{"formula": "interstitial H in a stack of amorphous Al2O3 between TiN(001) electrodes with 5.2 more O per nm²", "case": "3.2 Å inside the electrode from interface 1, 8.6×10¹³ per cm²", "xc": "HSE06", "remark": "one site in one model", "hydrogen Bader charge [e]": -0.39}